[r²SCAN with spin–orbit coupling] C30H22F10N2O4 (P-1): spin splitting ΔE_VB = 0.00 meV, coefficient α of the SOC-induced valence-band spin splitting = 0.00 eV Å, conduction-band spin splitting Δ_c = 0.00 meV, SOC-induced spin-splitting parameter α (conduction band) = 0.00 eV Å
[r²SCAN with spin–orbit coupling] Ca4Ta2O9 (P63/m, no. 176): spin splitting ΔE_VB = 0.00 meV, coefficient α of the SOC-induced valence-band spin splitting = 0.00 eV Å, conduction-band spin splitting Δ_c = 0.00 meV, SOC-induced spin-splitting parameter α (conduction band) = 0.00 eV Å
[r²SCAN with spin–orbit coupling] Cd3Al2Si3O12 garnet: spin splitting ΔE_VB = 0.00 meV, coefficient α of the SOC-induced valence-band spin splitting = 0.00 eV Å, conduction-band spin splitting Δ_c = 0.00 meV, SOC-induced spin-splitting parameter α (conduction band) = 0.00 eV Å
[r²SCAN with spin–orbit coupling] AuInSnSe3 (Cmcm): spin splitting ΔE_VB = 0.00 meV, coefficient α of the SOC-induced valence-band spin splitting = 0.00 eV Å, conduction-band spin splitting Δ_c = 0.00 meV, SOC-induced spin-splitting parameter α (conduction band) = 0.00 eV Å